{"compound": "Mn3HgS4", "space_group": "Pmm2", "method": "HSE12s", "remark": "not the ground state", "net moment [μB per atom]": 1.88}
{"compound": "FeCo4Ga", "space_group": "C2/m", "method": "r2SCAN", "net moment [μB per atom]": 1.59}
{"compound": "Te4 V2 Zr1", "space_group": "C2/m", "method": "r2SCAN", "remark": "not the ground state", "net moment [μB per atom]": 0.68}
{"compound": "Fe4 Ga3 Ge1", "space_group": "P4/mmm", "method": "AM05", "net moment [μB per atom]": 0.18}
{"compound": "Mn2AlB2 MAB phase", "space_group": "Cmmm", "method": "PBEsol", "net moment [μB per atom]": 0.13}
{"compound": "ErZrBi", "space_group": "P4/nmm", "method": "MS-B86bl", "net moment [μB per atom]": 0.88}
{"compound": "Bi1 Ce1 O1 Ru1", "space_group": "P4/nmm", "method": "PBEsol", "net moment [μB per atom]": 0.21}
{"compound": "Ga3 Np1", "space_group": "P4/mmm", "system": "uniaxial strain ε = +0.75% along [110]", "method": "optB86b-vdW", "remark": "not the ground state", "net moment [μB per atom]": 0.00}
{"compound": "Ta2VFe3", "space_group": "P63/mmc", "method": "PBEsol", "net moment [μB per atom]": 0.41}
{"compound": "C4 V1 Zr4", "space_group": "I4/m", "method": "PBEsol", "net moment [μB per atom]": 0.08}
{"compound": "Fe4 Pd3", "space_group": "I4/mmm", "method": "r2SCAN", "net moment [μB per atom]": 1.87}
{"compound": "Au2 Cr1 Ni1", "space_group": "I-4m2", "method": "PBEsol", "net moment [μB per atom]": 0.00}